Computed values

At the RPBE on r2SCAN geometries level, the recoil ejection of SiBr from the surface of bare p(2×2) buckled-dimer (100) surface of silicon modified by adding 3.4 HBr per square nanometer (kick along the outward normal to the group SiBr as a whole, which has 3 Si-Si bonds to the surface and whose Si lies 2.07 Å below the highest atom, 1.18 nm² cell at 0 K) (remark: the same calculation in r2SCAN missed its lab check on differences between elements' cohesive energies) shows a frozen-atom removal energy (to take neutral SiBr far away with every atom frozen) of 5.64 eV.

At the r2SCAN meta-GGA level, the recoil ejection of Br from the surface of OH-covered amorphous HfO2 (6.7 nm⁻²) whose OH was then replaced by Br at 0.8 nm⁻² (kick along the outward normal to the Br atom, which has 1 Br-Hf bond to the surface and is outermost, 1.19 nm² cell at 0 K) (remark: not checked against measurements; a learned potential made the glass) shows a frozen-atom removal energy (to take neutral Br far away with every atom frozen) of 5.27 eV.

According to PBEsol on r2SCAN geometries, the recoil ejection of SiO from the surface of Si0.5Ge0.5(100)-(2×1) with one H per dimer atom plus 6.5 additional O per nm² (kick along the outward normal to the group SiO as a whole with ligands that it shared with its neighbours, which has 1 Si-Ge, 2 Si-O and 1 O-Si bonds to the surface and whose Si lies 2.45 Å below the highest atom, 1.22 nm² cell at 0 K) (remark: not checked against measurements) has a frozen-atom removal energy (to take neutral SiO far away with every atom frozen) of 11.76 eV.

According to r2SCAN meta-GGA, the recoil ejection of Mo from the surface of clean Mo(211) surface (kick along the outward normal to the Mo atom, which has 12 Mo-Mo bonds to the surface and lies 1.05 Å below the highest atom, 0.97 nm² cell at 0 K) (remark: this method missed its lab check on differences between elements' cohesive energies) has a frozen-atom removal energy (to take neutral Mo far away with every atom frozen) of 8.35 eV.